Computed values

Ti2Co3Al3 (P4mm), substitutional Si on the Al site (12-fold site), 1 in 12; hybrid DFT (HSE06); electronic DOS in a window of about ±0.4 eV centered on the Fermi energy: 0.394 states/eV per atom
TiAu4 (C2/m), substitutional Co on the Ti site, 1 in 6; DFT (r2SCAN); electronic DOS in a window of about ±0.4 eV centered on the Fermi energy: 0.447 states/eV per atom; spin polarization around the Fermi energy: -3.61 %; total spin magnetic moment of the cell: 2.433 μB; largest single-site spin moment (m_max): 2.077 μB
Ru2Al3 (I4/mmm), Pt substituting for Al (next to 6 Al and 8 Ru), 6.67% Pt; optB88-vdW; electronic DOS in a window of about ±0.4 eV centered on the Fermi energy: 0.272 states/eV per atom
Ba2Pd6GaAs (R-3m), neutral Ga self-interstitial, 30-atom cell; hybrid DFT (HSE06) (remark: doubtful: the average over energy may be far from the value at the Fermi level itself, and can even change the other way); electronic DOS in a window of about ±0.4 eV centered on the Fermi energy: 0.233 states/eV per atom